## HfGeSi2O8 in I-4m2, +2% biaxial strain in the (110) plane, other dimensions held
DFT (PBEsol) results
mean distance to the nearest neighbour: 1.717 Å
shortest distance from O to its first shell of neighbours: 1.637 Å
longest distance from O to its first shell of neighbours: 1.668 Å

## ScCrH2 in Pmmm, no. 47, fixed ScVH2 cell
DFT (PBEsol) results
mean distance to the nearest neighbour: 1.811 Å
mean distance from the Cr site to its 4 nearest neighbours: 1.747 Å

## CrF3 in R-3c, no. 167, (0001)-plane biaxial strain: +3.6%, cell clamped out of plane
DFT (PBEsol) results
mean distance to the nearest neighbour: 1.915 Å
shortest distance from F to its first shell of neighbours: 1.915 Å
longest distance from F to its first shell of neighbours: 1.915 Å

## Rb2SnAs2 in Ibam, on the lattice of Cs2SnAs2
r2SCAN meta-GGA results
mean distance to the nearest neighbour: 3.100 Å
mean distance from the Rb site to its 10 nearest neighbours: 3.942 Å

## Hf2WTiO8 in C2/m, no. 12, (010)-plane biaxial strain: +1.6%, cell clamped out of plane
DFT (PBE) results
mean distance to the nearest neighbour: 2.040 Å
shortest distance from Hf to its first shell of neighbours: 2.076 Å
longest distance from Hf to its first shell of neighbours: 2.146 Å

## AsSbSTe2, 2D sheet
DFT (PBEsol) results
mean distance to the nearest neighbour: 2.779 Å
height between the outermost atoms: 6.878 Å
lattice constant a: 3.986 Å
mean distance from the As site to its 6 nearest neighbours: 2.876 Å

## NbSSe in P3m1, on the lattice of MoSSe
PBE+D3(BJ) results
mean distance to the nearest neighbour: 2.493 Å
mean distance from the Nb site to its 6 nearest neighbours: 2.505 Å

## kyawthuite (BiSbO4) in C2/c, no. 15, [010]–[001] shear strain: +2.4%
DFT (PBEsol) results
mean distance to the nearest neighbour: 2.022 Å
shortest distance from O to its first shell of neighbours: 1.965 Å
longest distance from O to its first shell of neighbours: 2.317 Å

## TaSbBr, 2D sheet
DFT (PBE) results
mean distance to the nearest neighbour: 2.758 Å
height between the outermost atoms: 4.089 Å
lattice constant a: 3.311 Å
mean distance from the Sb site to its 3 nearest neighbours: 2.933 Å

## Pb5Sn5S6Te4 in Cm, +2.4% biaxial strain in the (100) plane, other dimensions held
DFT (PBEsol) results
mean distance to the nearest neighbour: 2.884 Å
shortest distance from Te to its first shell of neighbours: 3.043 Å
longest distance from Te to its first shell of neighbours: 3.442 Å

## ordered HgTe0.5S0.5 in P4/mmm, no. 123, fixed In2TeS cell
DFT (PBE) results
mean distance to the nearest neighbour: 3.113 Å
mean distance from the Hg site to its 13 nearest neighbours: 3.335 Å

## GeSi5C6 in P3m1, no. 156, fixed PbSi5C6 cell
DFT (PBE) results
mean distance to the nearest neighbour: 1.958 Å
mean distance from the Ge site to its 4 nearest neighbours: 2.011 Å